Calculated properties

Formula & Symmetry & expt. & Method & Result \\
\hline
NaCl-type YSe & - & - & r2SCAN+rVV10 & net moment 0.00 μB per atom \\
Ge2 Li7 & Cmmm, #65 & density 2.25 g/cm³ & PBE & density 2.36 g/cm³; energy above competing phases 13 meV/atom; cohesive energy 2.41 eV/atom; states at Fermi level 0.13 per eV per atom \\